Calculated properties

amorphous indium-gallium oxide (1:2 In:Ga), O atom (bonded to 1 In and 3 Ga at 1.89 to 2.45 Å), defect-free, quenched sample 7
functional: LAK on r2SCAN geometries
remark: such values missed their lab check; a learned potential made the glass
¹⁷O quadrupole coupling constant (C_Q): 3.10 MHz

amorphous indium-gallium oxide (1:1 In:Ga), O atom (bonded to 1 In and 2 Ga; 3.71 Å from the defect) at an O vacancy with one H 3.7 Å away (charge -1; as H on metal; the missing O was bonded to 1 In and 2 Ga; the metals nearest to the vacant site are In at 1.5 Å, In at 2.0 Å, In at 2.4 Å, In at 3.3 Å and Ga at 3.3 Å)
functional: LAK on r2SCAN geometries
remark: such values missed their lab check; a learned potential made the glass; it may ionize in a larger cell; metals trap two of the electrons, and in HSE06 such forms are almost never as stable as charge +1
¹⁷O quadrupole coupling constant (C_Q): 5.01 MHz

amorphous gallium-zinc oxide (1:1 Ga:Zn), O atom (bonded to 1 Ga and 3 Zn; 2.65 Å from the defect) at an O vacancy holding one H (charge -1; as H on metal; the missing O was bonded to 2 Ga and 1 Zn; nearest metals Ga at 1.4 Å, Ga at 2.0 Å, Zn at 2.0 Å, Ga at 3.3 Å and Ga at 3.5 Å)
functional: DFT-r2SCAN
remark: such values missed their lab check; a learned potential made the glass; metals trap two of the electrons; includes a lasting rearrangement of the glass
¹⁷O quadrupole coupling constant (C_Q): 2.17 MHz
asymmetry ηQ of the quadrupole coupling tensor: 0.32

amorphous In-Ga-Zn oxide (In:Ga:Zn = 10:1:1), O atom (bonded to 3 In and 1 Ga; to 2 In and 1 Ga without the defect; 3.26 Å from the defect) at interstitial H (charge -1; as a hydroxyl; nearest metals In at 2.7 Å, In at 2.8 Å, In at 2.8 Å, In at 3.0 Å and In at 3.0 Å)
functional: HSE06 on r2SCAN geometries
remark: such values missed their lab check; a learned potential made the glass; metals trap two of the electrons, and in HSE06 such forms are almost never as stable as charge +1; includes a lasting rearrangement of the glass
¹⁷O quadrupole coupling constant (C_Q): 2.95 MHz

amorphous gallium-zinc oxide (2:1 Ga:Zn), O atom (bonded to 3 Ga; 3.17 Å from the defect) at an O vacancy (charge 0; the missing O was bonded to 2 Ga and 1 Zn; nearest metals Ga at 1.5 Å, Ga at 1.5 Å, Zn at 2.3 Å, Ga at 2.9 Å and Ga at 3.3 Å)
functional: HSE06 on r2SCAN geometries
remark: such values missed their lab check; a learned potential made the glass; the sign means little, as η is near 1
¹⁷O quadrupole coupling constant (C_Q): -4.25 MHz

amorphous In-Ga-Zn-O (In:Ga:Zn = 1:2:1), O atom (bonded to 1 In, 2 Ga and 1 Zn; 2.87 Å from the defect) at interstitial H (charge -1; as a hydroxyl; nearest metals Zn at 2.3 Å, Ga at 2.6 Å, In at 2.7 Å, In at 2.7 Å and In at 2.8 Å)
functional: DFT-r2SCAN
remark: such values missed their lab check; a learned potential made the glass; metals trap two of the electrons, and in HSE06 such forms are almost never as stable as charge +1; includes a lasting rearrangement of the glass
¹⁷O quadrupole coupling constant (C_Q): 2.86 MHz
asymmetry ηQ of the quadrupole coupling tensor: 0.24

amorphous gallium-zinc oxide (5:1 Ga:Zn), O atom (bonded to 3 Ga; 3.18 Å from the defect) at interstitial H (charge -1; as a hydroxyl; nearest metals Ga at 2.4 Å, Ga at 2.5 Å, Ga at 2.9 Å, Ga at 3.0 Å and Ga at 3.2 Å)
functional: HSE06 on r2SCAN geometries
remark: such values missed their lab check; a learned potential made the glass; metals trap two of the electrons; includes a lasting rearrangement of the glass
¹⁷O quadrupole coupling constant (C_Q): 5.49 MHz

amorphous In-Zn oxide (In:Zn = 1:5), O atom (bonded to 2 In and 2 Zn; 3.21 Å from the defect) at an O vacancy (charge +2; the missing O was bonded to 2 In and 2 Zn; nearest metals In at 2.2 Å, Zn at 2.2 Å, In at 2.4 Å, Zn at 2.5 Å and Zn at 3.2 Å)
functional: LAK on r2SCAN geometries
remark: such values missed their lab check; a learned potential made the glass; the structure isn't a minimum in HSE06
¹⁷O quadrupole coupling constant (C_Q): 4.41 MHz

amorphous In₂O₃ (a-In₂O₃), O atom (bonded to 4 In; 3.10 Å from the defect) at an O vacancy holding one H (charge +1; as H on metal; the missing O was bonded to 4 In; nearest metals In at 2.0 Å, In at 2.1 Å, In at 2.2 Å, In at 2.9 Å and In at 3.5 Å)
functional: HSE06 on r2SCAN geometries
remark: such values missed their lab check; a learned potential made the glass
¹⁷O quadrupole coupling constant (C_Q): 3.24 MHz

amorphous gallium-zinc oxide (1:2 Ga:Zn), O atom (bonded to 1 Ga and 3 Zn; 3.49 Å from the defect) at interstitial H (charge +1; as a hydroxyl; nearest metals Zn at 2.4 Å, Zn at 2.5 Å, Zn at 2.6 Å, Zn at 3.2 Å and Zn at 3.2 Å)
functional: DFT-r2SCAN
remark: such values missed their lab check; a learned potential made the glass
¹⁷O quadrupole coupling constant (C_Q): 3.06 MHz
asymmetry ηQ of the quadrupole coupling tensor: 0.49

amorphous In-Ga-Zn oxide (In:Ga:Zn = 3:2:1), O atom (bonded to 3 In at 2.07 to 2.12 Å), defect-free, quenched sample 3
functional: LAK on r2SCAN geometries
remark: such values missed their lab check; a learned potential made the glass
¹⁷O quadrupole coupling constant (C_Q): 5.38 MHz

a-InGaZnO₄ obtained at a quenching rate of 3 K ps⁻¹, O atom (bonded to 3 In and 1 Zn; 3.21 Å from the defect) at an O vacancy (charge 0; the missing O was bonded to 1 In, 1 Ga and 1 Zn; nearest metals Ga at 1.6 Å, Zn at 1.6 Å, In at 1.9 Å, Ga at 3.5 Å and Ga at 3.6 Å)
functional: LAK on r2SCAN geometries
remark: such values missed their lab check; a learned potential made the glass
¹⁷O quadrupole coupling constant (C_Q): 2.60 MHz

amorphous In-Ga-Zn-O (In:Ga:Zn = 2:1:3), O atom (bonded to 1 Ga and 3 Zn at 1.85 to 2.06 Å), defect-free, quenched sample 3
functional: LAK on r2SCAN geometries
remark: such values missed their lab check; a learned potential made the glass
¹⁷O quadrupole coupling constant (C_Q): -2.77 MHz

amorphous indium-zinc oxide (2:1 In:Zn), O atom (bonded to 2 In and 2 Zn; 2.94 Å from the defect) at interstitial H (charge +1; as a hydroxyl; nearest metals Zn at 2.3 Å, In at 2.6 Å, In at 2.7 Å, In at 2.8 Å and In at 3.0 Å)
functional: DFT-r2SCAN
remark: such values missed their lab check; a learned potential made the glass
¹⁷O quadrupole coupling constant (C_Q): -2.64 MHz
asymmetry ηQ of the quadrupole coupling tensor: 0.66

amorphous In-Ga-Zn oxide (In:Ga:Zn = 3:1:1), O atom (bonded to 1 In, 1 Ga and 2 Zn; 3.53 Å from the defect) at interstitial H (charge -1; as H on metal; nearest metals Zn at 1.7 Å, In at 1.8 Å, Zn at 2.8 Å, Ga at 3.1 Å and In at 3.2 Å)
functional: DFT-r2SCAN
remark: such values missed their lab check; a learned potential made the glass; usually not the lowest form at this charge; the sign means little, as η is near 1
¹⁷O quadrupole coupling constant (C_Q): 2.03 MHz
asymmetry ηQ of the quadrupole coupling tensor: 0.98

amorphous In-Ga-Zn oxide (In:Ga:Zn = 2:3:1), O atom (bonded to 2 Ga and 2 Zn; to 2 Ga and 1 Zn without the defect; 2.26 Å from the defect) at an O vacancy with one H 3.0 Å away (charge -1; as H on metal; the missing O was bonded to 2 Ga and 1 Zn; the metals nearest to the vacant site are Zn at 1.8 Å, In at 2.0 Å, In at 2.5 Å, Ga at 3.3 Å and Ga at 3.5 Å)
functional: DFT-r2SCAN
remark: such values missed their lab check; a learned potential made the glass; metals trap two of the electrons, and in HSE06 such forms are almost never as stable as charge +1; includes a lasting rearrangement of the glass
¹⁷O quadrupole coupling constant (C_Q): -1.24 MHz
asymmetry ηQ of the quadrupole coupling tensor: 0.61

amorphous In-Ga oxide (In:Ga = 1:5), O atom (bonded to 1 In and 2 Ga at 1.83 to 2.12 Å), defect-free, quenched sample 6
functional: LAK on r2SCAN geometries
remark: such values missed their lab check; a learned potential made the glass
¹⁷O quadrupole coupling constant (C_Q): 4.08 MHz

amorphous indium-zinc oxide (5:1 In:Zn), O atom (bonded to 3 In and 1 Zn at 2.10 to 2.12 Å), defect-free, quenched sample 5
functional: LAK on r2SCAN geometries
remark: such values missed their lab check; a learned potential made the glass
¹⁷O quadrupole coupling constant (C_Q): -1.79 MHz

amorphous In-Ga-Zn oxide (In:Ga:Zn = 1:3:2), O atom (bonded to 1 In and 2 Ga; 3.75 Å from the defect) at an O vacancy (charge +2; the missing O was bonded to 1 In and 2 Ga; nearest metals In at 2.2 Å, Ga at 2.4 Å, Ga at 2.8 Å, Ga at 2.9 Å and Zn at 3.0 Å)
functional: DFT-r2SCAN
remark: such values missed their lab check; a learned potential made the glass
¹⁷O quadrupole coupling constant (C_Q): 5.36 MHz
asymmetry ηQ of the quadrupole coupling tensor: 0.72

amorphous In-Ga-Zn-O (In:Ga:Zn = 2:1:2), O atom (neighbours Zn at 1.97 Å (which has 4 O), In at 2.05 Å (4 O), In at 2.17 Å (6 O), Zn at 2.44 Å (5 O); 2.22 Å from the defect) at an O vacancy (charge +2; the missing O was bonded to 2 In, 1 Ga and 1 Zn; nearest metals Zn at 2.0 Å, Ga at 2.5 Å, In at 2.6 Å, In at 2.7 Å and Ga at 2.8 Å)
functional: LAK on r2SCAN geometries
remark: such values missed their lab check; a learned potential made the glass
¹⁷O quadrupole coupling constant (C_Q): -3.44 MHz
asymmetry ηQ of the quadrupole coupling tensor: 0.82

amorphous indium-gallium oxide (2:1 In:Ga), O atom (bonded to 1 In and 2 Ga; 3.86 Å from the defect) at an O vacancy holding two H (charge +2; as one H on metal and a hydroxyl; the missing O was bonded to 1 In and 2 Ga; nearest metals Ga at 1.8 Å, Ga at 2.0 Å, In at 2.6 Å, In at 3.3 Å and In at 3.3 Å)
functional: DFT-r2SCAN
remark: such values missed their lab check; a learned potential made the glass; includes a lasting rearrangement of the glass
¹⁷O quadrupole coupling constant (C_Q): 5.69 MHz
asymmetry ηQ of the quadrupole coupling tensor: 0.48

amorphous In-Ga-Zn-O (In:Ga:Zn = 1:1:2), O atom (bonded to 4 Zn; 3.94 Å from the defect) at interstitial H (charge +1; as a hydroxyl; nearest metals Zn at 2.4 Å, In at 2.6 Å, In at 2.7 Å, Zn at 2.9 Å and Zn at 3.0 Å)
functional: LAK on r2SCAN geometries
remark: such values missed their lab check; a learned potential made the glass
¹⁷O quadrupole coupling constant (C_Q): 3.24 MHz

amorphous Ga-Zn oxide (Ga:Zn = 1:5), O atom (bonded to 2 Ga and 2 Zn; 3.89 Å from the defect) at interstitial H (charge +1; as a hydroxyl; nearest metals Zn at 2.3 Å, Zn at 2.4 Å, Zn at 2.4 Å, Ga at 2.6 Å and Zn at 3.1 Å)
functional: LAK on r2SCAN geometries
remark: such values missed their lab check; a learned potential made the glass; includes a lasting rearrangement of the glass
¹⁷O quadrupole coupling constant (C_Q): 3.03 MHz

amorphous In-Ga-Zn-O (In:Ga:Zn = 1:3:6), O atom (bonded to 1 Ga and 3 Zn; 3.19 Å from the defect) at an O vacancy (charge +2; the missing O was bonded to 2 Ga and 1 Zn; nearest metals Ga at 1.8 Å, Zn at 1.9 Å, Ga at 2.7 Å, In at 3.1 Å and Zn at 3.1 Å)
functional: HSE06 on r2SCAN geometries
remark: such values missed their lab check; a learned potential made the glass; the sign means little, as η is near 1
¹⁷O quadrupole coupling constant (C_Q): -4.61 MHz

amorphous indium-zinc oxide (1:2 In:Zn), O atom (bonded to 1 In and 3 Zn; 2.73 Å from the defect) at interstitial H (charge -1; as a hydroxyl; nearest metals Zn at 2.4 Å, In at 2.5 Å, Zn at 2.6 Å, In at 2.7 Å and Zn at 2.7 Å)
functional: HSE06 on r2SCAN geometries
remark: such values missed their lab check; a learned potential made the glass; it may ionize in a larger cell; metals trap two of the electrons, and in HSE06 such forms are almost never as stable as charge +1
¹⁷O quadrupole coupling constant (C_Q): 0.95 MHz

amorphous In-Ga-Zn-O (In:Ga:Zn = 1:4:1), O atom (bonded to 1 Ga and 2 Zn; 3.31 Å from the defect) at an O vacancy (charge 0; the missing O was bonded to 3 Ga and 1 Zn; nearest metals Ga at 1.4 Å, Ga at 1.8 Å, Ga at 2.4 Å, Zn at 2.5 Å and Ga at 3.7 Å)
functional: LAK on r2SCAN geometries
remark: such values missed their lab check; a learned potential made the glass
¹⁷O quadrupole coupling constant (C_Q): 4.42 MHz

amorphous In-Ga oxide (In:Ga = 3:1), O atom (bonded to 2 In and 1 Ga; 3.03 Å from the defect) at an O vacancy holding one H (charge +1; as H on metal; the missing O was bonded to 3 In and 1 Ga; nearest metals Ga at 1.8 Å, In at 2.2 Å, In at 2.3 Å, In at 2.8 Å and Ga at 3.4 Å)
functional: DFT-r2SCAN
remark: such values missed their lab check; a learned potential made the glass
¹⁷O quadrupole coupling constant (C_Q): 4.08 MHz
asymmetry ηQ of the quadrupole coupling tensor: 0.35

amorphous In-Ga-Zn-O (In:Ga:Zn = 4:2:3), O atom (bonded to 2 Ga and 1 Zn; 2.80 Å from the defect) at interstitial H (charge -1; as H on metal; nearest metals Zn at 1.6 Å, In at 2.0 Å, Zn at 2.7 Å, Zn at 2.8 Å and Zn at 3.1 Å)
functional: DFT-r2SCAN
remark: such values missed their lab check; a learned potential made the glass; usually not the lowest form at this charge; includes a lasting rearrangement of the glass
¹⁷O quadrupole coupling constant (C_Q): 5.29 MHz
asymmetry ηQ of the quadrupole coupling tensor: 0.38